mBJ predicts that Al$_2$InAs$_3$ in Cc, monoclinic has a photon energy at which the absorption coefficient reaches 10 μm⁻¹ of 2.854 eV, a reflectance R at λ = 589 nm of 29.68 %, an index of refraction at 589 nm of 3.394, a k at 589 nm of 0.022, an index of refraction at 193 nm of 1.418 and a k at 193 nm of 2.599.
BEEF-vdW gives YKRb$_2$F$_6$ in Fm$\bar{3}$m, cubic a photon energy at which the absorption coefficient reaches 10 μm⁻¹ of 7.988 eV, a reflectance R at λ = 589 nm of 3.350 %, an index of refraction at 589 nm of 1.448, a k at 589 nm of 0.000, an index of refraction at 193 nm of 1.631 and a k at 193 nm of 0.018.